With evGW@r2SCAN, we obtain for CaBa₄Te₅ (R3̄m) a computed band gap of 2.7 eV.
Calculations on Ga₁₀Cu₃FeBa₂ (Cm) (at 7.5 GPa) with hybrid DFT (HSE06) yield a density of states within about 0.4 eV of the Fermi level of 0.246 states/eV per atom.
Calculations on VS₂H (R3m) (using the NbS₂H cell parameters) with rVV10 yield a shear modulus (Hill average) of 20.84 GPa, a Young's modulus (Hill average) of 49.67 GPa, an elastic constant C11 of 114.0 GPa, an elastic constant C12 of 42.80 GPa and an elastic constant C13 of 0.94 GPa.
Calculations on HfW3Se5Te3 (P3m1) with r2SCAN+rVV10 yield an energy of formation of -0.4 eV per atom.